Calculated properties

Calculations on In3GaN2As2 (space group Cm) (+0.5% biaxial strain in the (010) plane) with PBEsol yield a minimum optical phonon frequency ω<sub>min</sub> at the Γ point (imaginary modes negative) of 43.85 cm⁻¹.
Calculations on Ba2MnZn2Sb2O2 (space group I4/mmm) with PET-OMat-S (machine-learned potential) yield a minimum optical phonon frequency ω<sub>min</sub> at the Γ point (imaginary modes negative) of 43.10 cm⁻¹.
With optPBE-vdW, we obtain for LaAu<sub>2</sub>Si<sub>2</sub> (lanthanum gold silicide) (space group I4/mmm) a minimum optical phonon frequency ω<sub>min</sub> at the Γ point (imaginary modes negative) of 51.86 cm⁻¹.
With PET-OMat-S (machine-learned potential), we obtain for ScCoIr<sub>2</sub>B<sub>2</sub> (scandium cobalt iridium boride) (space group Cccm) (biaxially strained by -2% in the (010) plane) a minimum optical phonon frequency ω<sub>min</sub> at the Γ point (imaginary modes negative) of 35.09 cm⁻¹.
With r²SCAN, we obtain for RbCl<sub>2</sub>F (space group P4/mmm) a minimum optical phonon frequency ω<sub>min</sub> at the Γ point (imaginary modes negative) of 56.86 cm⁻¹, an average ε<sub>∞</sub> of 2.913, a directionally averaged long-wavelength refractive index of 1.707 and an extraordinary minus ordinary refractive index of 0.738.
Calculations on V<sub>2</sub>GeN (space group P6<sub>3</sub>/mmc) (with the lattice vectors of Ti<sub>2</sub>GeN) with r²SCAN yield a minimum optical phonon frequency ω<sub>min</sub> at the Γ point (imaginary modes negative) of 56.60 cm⁻¹.
With HSE06, we obtain for HfTaB<sub>4</sub> (hafnium tantalum boride) (space group Pmmm) a minimum optical phonon frequency ω<sub>min</sub> at the Γ point (imaginary modes negative) of 154.4 cm⁻¹.
Calculations on KSrIrH6 (space group F-43m) with LDA yield a minimum optical phonon frequency ω<sub>min</sub> at the Γ point (imaginary modes negative) of 118.6 cm⁻¹.
Calculations on SrSnSSe (space group Pmm2) with LDA yield a minimum optical phonon frequency ω<sub>min</sub> at the Γ point (imaginary modes negative) of 41.76 cm⁻¹.
Calculations on Hf<sub>3</sub>C<sub>2</sub>F (space group P-3m1) with PBEsol yield a minimum optical phonon frequency ω<sub>min</sub> at the Γ point (imaginary modes negative) of 41.97 cm⁻¹.
Calculations on L21 MnCo<sub>2</sub>Ge (at a pressure of 10 GPa) with HISS yield a minimum optical phonon frequency ω<sub>min</sub> at the Γ point (imaginary modes negative) of 233.4 cm⁻¹.
With r²SCAN, we obtain for Rb2Mg2AsSb (space group P4mm) a minimum optical phonon frequency ω<sub>min</sub> at the Γ point (imaginary modes negative) of 64.70 cm⁻¹.